| Crystal | System | Functional | Se-N bond distance to the departing ligand in the reactant complex [Å] | Total WMBO to the leaving ligand | Relaxed force constant of the bond that breaks [N/m] | QTAIM charge of the leaving ligand in the reactant [e] | Vertical electronic dissociation energy (unrelaxed fragments) [kJ mol⁻¹] |
|---|---|---|---|---|---|---|---|
| the gas-phase reaction Se(NEt2)2 → Se(NEt2) + NEt2 | - | PBE0-D3(BJ) | 1.853 | 0.90 | 245 | -0.35 | 203 |
| gas-phase reaction Se(NiPr2)2 → Se(NiPr2) + NiPr2 | - | PBE0-D3(BJ) | 1.834 | 0.90 | 224 | -0.38 | 180 |
| gas-phase reaction SeMe(hmds) → SeMe + hmds | hmds: bis(trimethylsilyl)amido | PBE0-D3(BJ) | 1.864 | 0.94 | 297 | -0.34 | 288 |